Calculated properties

MEAM (force field) run on Ni7Fe6Mn (P4/mmm) (remark: without LO-TO splitting) finished: highest Γ-point phonon frequency = 267 cm-1
DFT (LDA) run on Co2Cu7Sn3 (Imm2) finished: electronic DOS in a window of about ±0.4 eV centered on the Fermi energy = 0.600 states/eV per atom, largest local magnetic moment (spin contribution) = 0.000 μB
r2SCAN+SOC run on WMo (Fd-3m) finished: electronic DOS in a window of about ±0.2 eV centered on the Fermi energy = 0.471 states/eV per atom
DFT (LDA) run on ordered IrAl0.5Ga0.5 (Fm-3m) (remark: doubtful: the average over energy may be far from the value at the Fermi level itself, and can even change the other way) finished: electronic DOS in a window of about ±0.2 eV centered on the Fermi energy = 0.416 states/eV per atom, mean magnitude of the group velocity on the Fermi surface = 3.685 10⁵ m/s
rev-vdW-DF2 run on AuZnBi (Cmcm) finished: electronic DOS in a window of about ±0.2 eV centered on the Fermi energy = 0.356 states/eV per atom
DFT-PBEsol run on AlY4SiNO8 (P21/c) finished: ΔHf = -3.24 eV/atom
GFN1-xTB (tight binding) run on ordered Sn0.5Ge3.5C (I-4m2), +1.5% strain applied along the [100] axis finished: electronic DOS in a window of about ±0.2 eV centered on the Fermi energy = 0.187 states/eV per atom, strain-induced change in total energy = -0.460 meV/atom, applied uniaxial stress (σ > 0 for tension) = 0.178 GPa
PBE0 run on tetragonal perovskite HfSrO3 finished: calculated electronic band gap = 6.58 eV; vs expt.: HfSrO3 (cubic perovskite, Pm-3m): band gap 6.1 eV
DFT-HSE06 run on MgSr2BaSb2O (I4mm) finished: ΔHf = -1.43 eV/atom
DFT-r2SCAN run on VAsSiO (Pmma) finished: electronic DOS in a window of about ±0.2 eV centered on the Fermi energy = 0.297 states/eV per atom, spin polarization around the Fermi energy = 66.05 %, largest local magnetic moment (spin contribution) = 2.158 μB
vdW-DF-C09 run on Y2SrCl8 (P4/mmm) finished: lowest optical phonon frequency at Γ (imaginary shown as negative) = -54.46 cm-1
r2SCAN+rVV10 run on C8H7Cl4N2O2 (P21/m), under 1.5 GPa pressure finished: electronic DOS in a window of about ±0.4 eV centered on the Fermi energy = 0.044 states/eV per atom
PET-MAD-S 1.6 (machine-learned potential) run on IrSbS (P21/c) finished: Hill-averaged shear modulus GH = 82.26 GPa, E_VRH = 203.4 GPa, Hill-averaged Poisson ratio = 0.236, longitudinal acoustic velocity (polycrystalline average) = 4.913 km s⁻¹, polycrystalline transverse sound velocity = 2.886 km s⁻¹, Debye temperature ΘD from the average sound velocity = 354.5 K
SG4 run on PbTiMg2 (P4/mmm) finished: lowest optical phonon frequency at Γ (imaginary shown as negative) = 138.3 cm-1
DFT-r2SCAN run on NpI3 (P63/m) (remark: not the ground state) finished: net magnetic moment μ = 1.00 μB per atom
DFT-r2SCAN run on CrGa2TeO8 (Cmmm), biaxially strained by -2.4% in the (001) plane finished: unit-cell parameter a = 6.133 Å, b = 6.368 Å, c-axis length = 6.084 Å, crystal density = 6.248 g/cm^3, mean NN distance = 1.890 Å, shortest bond length from Ga to its first coordination sphere = 1.935 Å
HSEsol run on AlCr6P (Pm-3) (remark: without LO-TO splitting) finished: highest Γ-point phonon frequency = 461 cm-1
WC run on Zr4Mg5 (I4/mmm) finished: electronic DOS in a window of about ±0.2 eV centered on the Fermi energy = 0.723 states/eV per atom
HSE12 run on Co2BaSi (P63/mmc), biaxially strained by -2.4% in the (0001) plane finished: calculated electronic band gap = 0.00 eV
DFT-r2SCAN run on Sb3AlN2As2 (P3m1) finished: calculated electronic band gap = 0.24 eV
SCAN run on InCuAu2 (P4/mmm), lattice fixed to that of Ni2CuIn finished: electronic DOS in a window of about ±0.2 eV centered on the Fermi energy = 0.234 states/eV per atom
DFT-PBEsol run on ordered Sc3Sn0.5Ge0.5S2 (C2/m), +2% strain applied along the [010] axis finished: mean atomic volume = 18.7 Å³ per atom
vdW-DF-cx run on PtN2O2 (R-3m) (remark: without LO-TO splitting) finished: highest Γ-point phonon frequency = 2290 cm-1
DFT-PBEsol run on Cu2CoMgB (P4/mmm) finished: calculated electronic band gap = 0.00 eV